DFT results

Calculations on Al₅InAs₆ (space group Cm) with HSE06 yield a calculated band gap of 2.10 eV.